Crystal  System  Theory  Remark  Result
polar o-phase (Pca21) HfO2 (001) film with 6 layers of metal ions and vacuum on both sides  polar axis c, with 2 × (OH⁻ added on the positive face and H⁺ added on the negative face) per 26 Å² cell, faces named by its polarization as cut  r2SCAN+rVV10  not checked against measurements; the film left that phase as it relaxed, and what it became depends on the search  cation interlayer relaxation Δd_1,2 vs. bulk (counted from the P+ surface) 2.3 %; cation interlayer relaxation Δd_2,3 vs. bulk (counted from the P+ surface) 3.0 %; cation interlayer relaxation Δd_3,4 vs. bulk (counted from the P+ surface) 3.0 %; cation interlayer relaxation Δd_4,5 vs. bulk (counted from the P+ surface) 3.0 %; cation interlayer relaxation Δd_5,6 vs. bulk (counted from the P+ surface) 2.4 %
polar o-phase (Pca21) ZrO2 (101) film with 8 layers of metal ions and vacuum on both sides  polar along c, each face carrying 3 × 2 F in place of 3 O per 37 Å²  r2SCAN+rVV10  not checked against measurements; it may have no barrier to the lower form; only metastable  cation interlayer relaxation Δd_1,2 vs. bulk (counted from the P+ surface) -2.2 %; cation interlayer relaxation Δd_2,3 vs. bulk (counted from the P+ surface) 8.0 %; cation interlayer relaxation Δd_3,4 vs. bulk (counted from the P+ surface) -2.5 %; cation interlayer relaxation Δd_4,5 vs. bulk (counted from the P+ surface) 0.4 %; cation interlayer relaxation Δd_5,6 vs. bulk (counted from the P+ surface) 2.6 %; cation interlayer relaxation Δd_6,7 vs. bulk (counted from the P+ surface) 2.6 %
polar o-phase (Pca21) Hf0.5Zr0.5O2 (111) film with 8 layers of metal ions and vacuum on both sides  4 H2O adsorbed for every 45 Å² of each face, alternately stacked Hf and Zr planes, polar direction parallel to c  r2SCAN+rVV10  not checked against measurements  cation interlayer relaxation Δd_1,2 vs. bulk (counted from the P+ surface) 0.9 %; cation interlayer relaxation Δd_2,3 vs. bulk (counted from the P+ surface) 0.6 %; cation interlayer relaxation Δd_3,4 vs. bulk (counted from the P+ surface) 0.6 %; cation interlayer relaxation Δd_4,5 vs. bulk (counted from the P+ surface) 0.6 %; cation interlayer relaxation Δd_5,6 vs. bulk (counted from the P+ surface) 0.7 %; cation interlayer relaxation Δd_6,7 vs. bulk (counted from the P+ surface) 0.6 %